DFT results

According to r²SCAN+rVV10, the reaction W-O + HF → W-F + H-O of one molecule with one W-O bond in WO3 glass (at one 1.71 Å bond picked for a low transition state, with the attacked W bonded to 5 O, and the leaving O to 1 W, with the molecule beside it, before it reacts) (remark: a learned potential made the glass; its cells are open ones, with large voids) has a W···O separation of the attacked centre and the leaving atom of 1.74 Å, a W(attacked)–F(molecule) distance of 2.50 Å, a F(molecule)–H(transferred) distance of 0.95 Å and a distance of the transferred hydrogen atom from the leaving oxygen atom of 1.94 Å.

At the r²SCAN+rVV10 level, the etch step (*Ge)SiCl3 + HF(g) → *GeH + SiCl3F(g) (HF breaking the last Si-Ge back bond) on Ge(111), with one H on each top Ge atom (1.25 nm² cell) (remark: its k-points omit Γ, so the gap may be too wide) shows a slab valence band maximum (VBM) including surface states, relative to vacuum, before reaction of -4.97 eV, an energy of the lowest unoccupied state of the initial slab, referenced to vacuum of -3.48 eV and a slab HOMO energy vs. vacuum after reaction, with any gas-phase product removed of -4.69 eV.